When Sr in place of Hf at the 180° domain wall on (010) in polar orthorhombic (Pca21) HfO2 (with the tetragonal pattern kept and the polar layers in register, charge -2, defect at (0, 0, 0) of the non-polar parent's cell, one defect per 53 Å² of wall) is calculated with LDA on r²SCAN+rVV10 geometries (remark: not checked against measurements; uncorrected for its images' field, which can attract the wall), the size of its energy difference between the two domains is 0.003 eV.
When (La_Hf, V_O) defect pair at the 180° domain wall parallel to (100) in the polar orthorhombic Pca2₁ phase of Hf<sub>0.5</sub>Zr<sub>0.5</sub>O<sub>2</sub> (tetragonal pattern flipped across the wall, polar layers lined up, alternating cation planes stacked along c, complex in the +1 charge state occupying (0, 0, 0) and (0.25, -0.25, -0.25) of the nonpolar parent structure, 3-coordinated oxygen site, one complex every 51 Å² of wall) is calculated with PBEsol on r²SCAN+rVV10 geometries (remark: not checked against measurements; the defect partly reverses its neighbours; the defect changes its form as the wall passes; uncorrected for its images' field, which can attract the wall), the size of its energy difference between the two domains is 0.185 eV.
We ran PBEsol on r²SCAN+rVV10 geometries on an O vacancy at the 180° domain boundary on the (010) plane in polar Pca2₁ Hf<sub>0.5</sub>Zr<sub>0.5</sub>O<sub>2</sub> (tetragonal pattern maintained, in-register polar layers, cation planes alternating along the c axis, defect charge +2, position (0.25, 0.25, 0.25) in nonpolar parent coordinates, O site with CN = 4, DW area per defect 53 Å²) (remark: not checked against measurements; uncorrected for its images' field, which can attract the wall) and found that its size of its energy difference between the two domains is 0.065 eV.
When a dopant–vacancy pair (Y on the Hf site, O vacancy) at the head-to-tail 90° (011) domain wall in the Pca21 phase of Hf<sub>0.5</sub>Zr<sub>0.5</sub>O<sub>2</sub> (a twin that exchanges b and c, by the operation (a,c,b), cations ordered in planes that alternate along a, charge +1, defect at (0, 0, 0) and (0.25, -0.25, -0.25) of the non-polar parent's cell, 3-fold O site, one defect per 75 Å² of wall) is calculated with r²SCAN+rVV10 (remark: not checked against measurements; the periodic cell distorts the wall's potential step; uncorrected for its images' field, which can attract the wall), the size of its energy difference between the two domains is 0.000 eV.